DFT results

Compound & System & Functional & Remark & Result \\
\hline
amorphous SiO$_2$ with 4.1 OH/nm² & bis(N,N'-diisopropylacetamidinato)cobalt adsorbed, lateral cell area: 1.45 nm² & transition-state theory on r2SCAN+rVV10 & not checked against measurements; one patch of a glass that a learned potential made; the slab has a lower form & Arrhenius parameter E$_a$ of molecular desorption at 250 °C 1.41 eV; base-10 logarithm of the Arrhenius A factor for non-dissociative desorption in s⁻¹ at 250 °C 21.1; 150 °C rate constant for desorption as the intact molecule, as log10(k/s⁻¹) 4.3; 250 °C rate constant for desorption as the intact molecule, as log10(k/s⁻¹) 7.5; 350 °C rate constant for desorption as the intact molecule, as log10(k/s⁻¹) 9.7; 450 °C rate constant for desorption as the intact molecule, as log10(k/s⁻¹) 11.2 \\
amorphous HfO$_2$ with 6.7 OH/nm² & tetrakis(dimethylamido)hafnium adsorbed on a full inhibitor layer of FC6H4NH2 (bound by FC6H4NH2 + OH* → C6H5NF* + H2O; 3.3 per nm²), less one molecule per cell,, lateral cell area: 1.19 nm² & transition-state theory on rev-vdW-DF2//r2SCAN+rVV10 & not checked against measurements; one patch of a glass that a learned potential made; with estimated vibrations & Arrhenius parameter E$_a$ of molecular desorption at 250 °C 0.81 eV; 150 °C rate constant for desorption as the intact molecule, as log10(k/s⁻¹) 9.5; 250 °C rate constant for desorption as the intact molecule, as log10(k/s⁻¹) 11.3; 350 °C rate constant for desorption as the intact molecule, as log10(k/s⁻¹) 12.6 \\
pristine W(110) & reaction [C2H5O]* + MoO2Cl2 → Cl* + [C2H5O]MoO2Cl* at a full inhibitor layer of ethanol (bound by EtOH → C2H5O* + ½ H2; 6.7 per nm²), less one molecule per cell,, 1.48 nm² surface unit cell, gas-phase pressure of 10 Pa & transition-state theory on optB88-vdW//r2SCAN+rVV10 & not checked against measurements; from a constrained structure, not a true saddle; other bonds change too; the adsorbed precursor is ionized, so this holds only at about one per cell; the reference layer relaxed to a lower form; the top may be a constrained point on the way into the layer; with estimated vibrations & log10 of the net turnover frequency in s⁻¹ at 250 °C, neglecting competing reactions 1.2; log10 of the net turnover frequency in s⁻¹ at 400 °C, neglecting competing reactions 0.8; log10 of the net turnover frequency in s⁻¹ at 550 °C, neglecting competing reactions 0.6 \\
TiN(111), with a full layer of O in the places of the next N, and H on one O in three, carrying the product of O-H* + Ru(dmbd)(CO)3 → O-Ru(CO)3(dmbd·H)* & reaction Ru(CO)3(dmbd·H)* + H2 → RuH(CO)3(dmbd·H)* + H* (with that H on an atom that held the fragment), lateral cell area: 0.93 nm² & rev-vdW-DF2//r2SCAN+rVV10 & not checked against measurements; includes a rearrangement of the surface & activation barrier from the adsorbed state 0.26 eV \\